{"compound": "Na2GdCl5", "space_group": "No. 62", "method": "r2SCAN", "calculated band gap [eV]": 3.8}